[rev-vdW-DF2//r2SCAN+rVV10] H₂S adsorption on AlN(0001) with F coverage of three quarters relative to the top Al atoms, molecular adsorbate, areal density 1.00 nm⁻² (remark: not checked against measurements; the slab has an unscreened polarization field; a bond of the surface opens): binding energy to the surface (negative if bound) = -1.58 eV
[scalar-relativistic LDA] free pair of neutral rubidium and iridium atoms, most stable electronic state found, E = 0 for the dissociated atoms (remark: not checked against measurements; lacks spin-orbit coupling, which matters here): interaction energy at a separation of 1.1 Å = 138.4 eV, interaction energy at a separation of 1.2 Å = 85.83 eV, interaction energy at a separation of 1.3 Å = 52.95 eV, interaction energy at a separation of 1.4 Å = 32.08 eV, interaction energy at a separation of 1.5 Å = 18.75 eV, interaction energy at a separation of 1.6 Å = 10.30 eV
[ωB97X-D3(BJ)] gaseous NsBu2⁻, singlet, anion of: di-sec-butylaminyl radical: zero-point energy = 6.699 eV
[r2SCAN on r2SCAN+rVV10 geometries] Mo(110) with half a monolayer of O adsorbed at three-fold hollows in a (2×1) pattern, surface Mo atom (bonded to 2 O and 10 Mo, and to N of the adsorbate; 1.1 Å below the adsorbate-free surface's top heavy atom) beside intact adsorbed Hf(NMe2)4, adsorbate coverage of 0.89 per nm² (remark: partly dissociated, with a bond stretched by over 18%; at best metastable, as a reacted form is lower): Bader charge on Mo in the ground state = 0.61 e, Bader charge on core-ionised Mo, counting the hole's positive charge = 0.16 e
[r2SCAN+rVV10//rev-vdW-DF2] the reaction RuH* + H* → Ru* + H2* on Ru/Si-terminated CsCl-type RuSi(110) (remark: the same calculation in rev-vdW-DF2 missed its lab check; a lower path, on which other bonds change too, may exist): E_act vs. separately adsorbed reactants = 1.21 eV
[HSE06-D3(BJ)//r2SCAN+rVV10] β-Si₃N₄(0001) with surface densities of 6.0 NH₂/nm² and 6.0 NH/nm², etch step (*N)2(*NH)Si(NH2) + H2O(g) → (*N)(*NH)Si(NH2)(OH) + *NH (H2O breaking the Si-N back bond (to *N)), in-plane supercell area: 1.50 nm2 (remark: not checked against measurements): adsorption energy E_ads prior to reaction, with negative values for exothermic adsorption = -0.45 eV, reaction energy with the separated reactants as the zero of energy = 1.01 eV, reaction energy ΔE = E(product) − E(separated reactants), most favorable site found = 0.12 eV
[r2SCAN meta-GGA] MoS2, recoiling Mo atom, 2H polytype, bonded to 6 S, 150-atom cell at 0 K, at r2SCAN+rVV10's lattice, kicked about 3° off the line of one of its bonds, towards that neighbour, 3° from pointing at a bonded neighbour, 130° from the c axis, on a line that passes 0.1 Å from the S atom 2.4 Å ahead, one trajectory after a recoil of 17.2 eV (remark: not checked against measurements): stored energy of the relaxed damage = 11.01 eV
[PBE0-D3(BJ)] gaseous AlMeCl2(OH2): permanent electric dipole moment = 4.06 D, HOMO level = -8.22 eV, computed HOMO–LUMO gap = 7.13 eV, ZPE = 169.5 kJ/mol, S°(298 K) = 384 J/(mol K), harmonic frequency of the mode with the highest IR intensity = 552 cm-1